Crystal	Symmetry	System	Theory	Calculated minimum vertical band gap [eV]
HfSnO₄	Cmmm	at 5 GPa	HSE06	4.349